{"formula": "ZrAu4O4", "sg": "C2", "xc": "r2SCAN", "net magnetization [μB per atom]": 0.0}
{"formula": "Hf2ZnO5", "sg": "Cc", "case": "(11-2)-oriented surface", "xc": "r2SCAN", "surface formation energy [J/m²]": 1.1}
{"formula": "Zn2SnO6C", "sg": "R-3m", "xc": "r2SCAN+rVV10", "calculated E_gap [eV]": 0.0}
{"formula": "NbTiF6", "sg": "P-1", "xc": "r2SCAN+U", "calculated minimum direct band gap [eV]": 0.80}
{"formula": "MgO", "sg": "Fm-3m", "xc": "r2SCAN+U", "net magnetization [μB per atom]": 0.0}
{"formula": "molybdenum pentoxide (Mo2O5)", "sg": "P4/n", "xc": "r2SCAN+U", "calculated minimum direct band gap [eV]": 0.84}
{"formula": "PtRh3Co12", "sg": "Imm2", "xc": "revTPSS", "ΔEf [eV atom⁻¹]": 0.0}
{"formula": "Fe3MnCs4O8", "sg": "P21/m", "xc": "HSE06", "calculated E_gap [eV]": 1.3}
{"formula": "Cr5C2Se", "sg": "P-1", "xc": "r2SCAN", "ΔEf [eV atom⁻¹]": 0.0}
{"formula": "AgNOF4", "sg": "P4/ncc", "xc": "r2SCAN", "density ρ [g/cc]": 3.52, "energy above the lowest-energy combination of other phases [meV atom⁻¹]": -54, "cohesion energy [eV atom⁻¹]": 2.90}
{"formula": "RhAlBaO4", "sg": "P2/c", "xc": "r2SCAN", "ΔEf [eV atom⁻¹]": -2.4}
{"formula": "RuBa3O5", "sg": "P4/mmm", "xc": "r2SCAN", "remark": "the magnetic order is undecided", "site magnetic moment (max.) [μ_B]": 1.12, "μ0M [T]": 0.16, "absolute spin polarisation at the Fermi level [%]": 91, "energy gain of the FM state over the most stable alternative spin configuration [meV per magnetic atom]": 0.0}
{"formula": "BiCdNa", "sg": "P63mc", "case": "(10-10)-oriented surface", "xc": "r2SCAN+rVV10", "E_vac − EF [eV]": 2.8}
{"formula": "WBaF8", "sg": "P-42m", "xc": "r2SCAN", "net magnetization [μB per atom]": 0.0}
{"formula": "SrMnVO5", "sg": "C2/c", "xc": "r2SCAN+U", "average volume per atom [Å³/atom]": 13}
{"formula": "Fe2Ta3Si", "sg": "C2/m", "xc": "r2SCAN", "remark": "the magnetic order is undecided", "site magnetic moment (max.) [μ_B]": 2.28, "μ0M [T]": 0.05, "absolute spin polarisation at the Fermi level [%]": 10, "energy gain of the FM state over the most stable alternative spin configuration [meV per magnetic atom]": -12}
{"formula": "dichromium boride (Cr2B)", "sg": "I4/mcm", "xc": "r2SCAN", "incompressibility [GPa]": 314}
{"formula": "Sb2TeS2", "sg": "R3m", "xc": "r2SCAN+rVV10", "incompressibility [GPa]": 37}
{"formula": "YMnO2(BO3)", "sg": "P3c1", "xc": "r2SCAN+U", "remark": "the magnetic order is undecided", "net magnetization [μB per atom]": 0.0}
{"formula": "Al2FeTa", "sg": "P3m1", "xc": "r2SCAN", "density ρ [g/cc]": 8.27, "energy above the lowest-energy combination of other phases [meV atom⁻¹]": 147, "cohesion energy [eV atom⁻¹]": 5.14, "DOS(EF) [per eV per atom]": 0.48}
{"formula": "Fe4La2Ge3Si", "sg": "Amm2", "xc": "r2SCAN", "density ρ [g/cc]": 6.85, "energy above the lowest-energy combination of other phases [meV atom⁻¹]": 74, "cohesion energy [eV atom⁻¹]": 4.74, "DOS(EF) [per eV per atom]": 0.52}
{"formula": "ordered Mg0.75Cd0.25Te", "sg": "P-43m", "xc": "r2SCAN+rVV10", "ΔEf [eV atom⁻¹]": -0.9}
{"formula": "CaMnBeP2", "sg": "P-3m1", "xc": "r2SCAN", "spin-spiral stabilization energy relative to the most stable collinear configuration [meV per magnetic atom]": 0.0, "spin-spiral turn angle between the closest neighbors that turn, measured from collinear alignment [deg]": 0.00, "spin-spiral rotation angle per unit length [° per nm]": 0}
{"formula": "CrLiHB2O6", "sg": "C2/c", "xc": "r2SCAN+U", "ΔEf [eV atom⁻¹]": -2.2}